Simulation summary

calcium cerium uranium oxide CaCeUO6 (P3m1); r2SCAN+U; density: 7.19 g/cm³
PbGeS2 (P2_1/m); vdW-DF3-opt2; volume: 23.5 Å³ per atom
Bi3O2Cl5 (P-1); HSE06+D3; volume: 23.1 Å³ per atom
Ra3SbN (Pm-3m), (211) surface; r2SCAN+rVV10; surface energy: 0.54 J/m²
Sr4SbCl5 (Immm); r2SCAN+rVV10; net moment: 0.00 μB per atom
Si: silicon with 2 O and 1 H added, in charge state −1, structure c03d08; DFT-r2SCAN; energy from the start: -0.85 eV
scandium tin carbide Sc2SnC (P6_3/mmc), (0001) surface plane; DFT-r2SCAN; surface energy: 1.73 J/m²
SnS grown at 300 °C (anion share 1) with Na at a doping level of 10^18.56 cm⁻³; VASP (PBEsol with hybrid band edges) (remark: in holes, at the solubility limit); log10 of the doping limit per cm³: 19.70
potassium lithium thallium chloride K2LiTlCl6 (Fm-3m), (1 1 0) surface plane; r2SCAN+rVV10; semilocal ionisation energy: 7.74 eV; semilocal electron affinity: 5.60 eV
MnP-type FeAs (Pnma); DFT-r2SCAN; net moment: 0.00 μB per atom
orthorhombic perovskite scandium orthoaluminate; r2SCAN+rVV10; density: 4.32 g/cm³; energy above competing phases: 3 meV/atom; cohesive energy: 6.94 eV/atom [experiment: density 4.28 g/cm³ (perovskite)]
Mo4ZnB4 (P-4m2); r2SCAN+rVV10; energy of formation: -0.45 eV per atom
thorium gold nitride ThAu3N (P4/nmm); DFT-r2SCAN; bulk modulus: 118 GPa; shear modulus: 29 GPa; Young's modulus: 79 GPa
Ru2Ir2B3 (R3m); DFT-r2SCAN; volume: 10.9 Å³ per atom
cation-first ZnSe-on-Ga3InAs4 heterojunction at a strain of +0%; VASP (PBE) (remark: positive if it keeps its carrier in the second material); valence band offset: 0.914 eV; conduction band offset: 0.125 eV
gold scandium oxide Au3ScO6 (P-3m1); r2SCAN+rVV10; net moment: 0.00 μB per atom
bismuth copper sulfide Bi5Cu4S10 (C2/m); DFT-r2SCAN; energy of formation: -0.36 eV per atom
WS2 grown at 1100 °C (anion share 0.7) with Nb at a doping level of 10^20.7 cm⁻³; our DFT code (r2SCAN) (remark: an upper limit); log10 of the compensating charge per cm³: 12
Ba3PdO (R-3c), (10-14) surface; r2SCAN+rVV10; work function: 2.45 eV
beryllium orthosilicate (I-42d); DFT-PBEsol; density: 3.21 g/cm³ [experiment: Be2SiO4 (R-3): density 2.96 g/cm³]
strontium dioxide (I4/mmm); DFT-HSE06; calculated least direct gap: 4.68 eV
lithium calcium platinum antimonide LiCaPtSb (F-43m), (2 1 0) surface plane; DFT-r2SCAN; surface energy: 0.57 J/m²
YScO2Te (Cmcm); DFT-HSE06; energy of formation: -3.03 eV per atom
sodium lithium bismuth chloride NaLi2BiCl6 (R-3); r2SCAN+rVV10; density-of-states mass of the electrons: 6.75 mₑ; electron mass in the lightest direction: 1.63 mₑ; electron mass in the heaviest direction: 5.17 mₑ; electrons' distance to the next band at their edge: 0.30 eV; density-of-states mass of the holes: 6.57 mₑ; hole mass in the lightest direction: 2.72 mₑ